Simulation summary

HfIr2 [Cmmm], (311) surface; r²SCAN; work function Φ 4.75 eV